Computed values

calcium vanadium molybdenum oxide CaVMoO6 [Cc, monoclinic]
functional: r²SCAN+U
hole mass (at 8° from a): 17 m_e
hole mass (along b): 34 m_e

Bi2Te2Cl [C2/m]
functional: r²SCAN+rVV10
volume: 35.0 Å³/atom

MnPt2Zn [I4/mmm]
functional: r²SCAN
volume: 14.4 Å³/atom

Ag2 S1 Se2 Te1 [Cmc2_1, orthorhombic]
functional: r²SCAN+rVV10
hole mass (along a): 1.2 m_e
hole mass (along c): 2.0 m_e
hole mass (along b): 3.8 m_e

francium tungsten bromide Fr2WBr6 [Fm-3m, cubic]
functional: r²SCAN+U+rVV10
energy above hull: 0.0 meV/atom
density: 5.85 g/cm³

La6 O8 Se1 [R-3, rhombohedral]
functional: HSE06
theoretical band gap: 4.48 eV

barium iridium gold antimonide BaIrAuSb2 [P4/nmm, tetragonal]
functional: HSE06
theoretical band gap with spin-orbit coupling: 0.00 eV

O4 S3 Sc4 [Amm2, orthorhombic]
functional: HSE06
theoretical least direct gap: 2.59 eV
theoretical band gap with spin-orbit coupling: 2.59 eV

CoSbP [P21/c]
functional: r²SCAN
nearest neighbours (Co–P): 2.21 Å
nearest neighbours (Co–Sb): 2.55 Å

francium gadolinium oxide FrGdO2 [P6_3/mmc, hexagonal]
functional: r²SCAN shifted to the HSE06 gap
refractive index at 589 nm (across c): 2.07
refractive index at 589 nm (along c): 2.00

Mg-Pd-Ag compound Mg6Pd2Ag [P-3m1, trigonal]
functional: r²SCAN
nearest neighbours (Mg–Ag): 2.66 Å
nearest neighbours (Mg–Pd): 2.74 Å

strontium rhodium fluoride Sr2RhF8 [C2/m, monoclinic]
functional: r²SCAN
electron mass (along a): 32 m_e